| crystal | symmetry | theory | ΔE_f [eV per atom] |
|---|---|---|---|
| Nb1 Ni1 Pt6 | Fmmm | r2SCAN | -0.37 |
| Ac1 O6 U1 Zr1 | P-31c | r²SCAN+U | -3.71 |
| Co1 Fe2 O9 Sr3 | C2/m | r²SCAN+U | -2.12 |
| Na1 Nb1 Rb2 S4 | P-1 | r²SCAN+rVV10 | -1.42 |
| Ba1 Ga2 Ir1 | Cmcm | r2SCAN | -0.59 |
| Br8 Cd2 Cs1 Sc1 | C2/m | r²SCAN+rVV10 | -1.46 |
| SrCuGa | P-62m | r2SCAN | -0.21 |
| Co3 Cr2 Ir3 | Amm2 | r2SCAN | -0.07 |